Calculated properties

PET-MAD-S 1.6 (machine-learned potential) predicts that TaW3Mo8 (Immm, #71) has a lowest optical phonon frequency at Γ (imaginary shown as negative) of 114.5 1/cm.
DFT (PBEsol) gives Ga4Fe4N (I4/mmm) (remark: doubtful: the cell and its end members may not have kept one structure) an enthalpy of mixing ΔH_mix from the I4/mmm end members Fe8N and Ga8N of 51.87 meV atom⁻¹.
DFT (PBEsol) gives SrCa5Ni3Si9 (Amm2, #38) a volume per atom of 19.4 A^3/atom.
HISS predicts that the (010) surface plane of Ga5NPAs3 (Imm2, #44) (d_slab = 7.6 Å) has a theoretical Eg of 1.22 eV.
r2SCAN meta-GGA gives Cd(Mg) in Mg2AuAg (Fm-3m, #225) (substitution level 1/16) a DOS near EF (about ±0.4 eV) of 0.260 states/eV per atom.
DFT (PBEsol) gives a neutral Ga vacancy in In2GaP3 (Pmn21) (24-atom cell) a theoretical energy gap between occupied and unoccupied states of 0.000 eV.
PET-OMat-S (machine-learned potential) gives neutral Ru(Al) (8-fold site) in Ru2CoAl3 (P4/nmm, #129) (pure-element reservoirs, 24-atom supercell) a defect formation energy of 2.00 eV.
DFT (PBEsol) predicts that Ca3Mg3In2 (P-62m, #189) has a volume per atom of 28.6 A^3/atom.